Computed values

Crystal; Case; Functional; Remark; Zero-point correction to the activation barrier [eV]
otherwise clean Si(001)-(2×1) surface; "reaction Si2H5* → SiH2* + SiH3* (decomposition of an adsorbed fragment; the group's SiH3 moves to a surface Si atom that is three or more bonds from its site, and its Si atom bonds to a surface Si atom that is bonded to its site) at neighbouring atoms of two dimers in one row (Si-Si2H5 and Si-H), in-plane supercell area 2.36 nm²"; r²SCAN+rVV10; "a bare dimer is flat rather than buckled in some state; an unconfirmed saddle"; -0.06